Computed values

a-SiO₂ between two Ru(0001) contacts (1.1 extra O/nm²), Ru atom (bonded to 12 Ru at 2.63 to 2.72 Å; 4.2 Å into the electrode from the electrode's outer plane) in a stack by LAK ΔSCF on r2SCAN geometries (remark: atoms' shifts narrowly missed their lab check; one small model of the interface) → Ru 3d binding-energy shift from gaseous RuO₄ (Fermi-level reference for the solid, vacuum-level reference for the gas) -15.21 eV, Ru 3d core-level shift relative to the mean binding energy inside the electrode 0.01 eV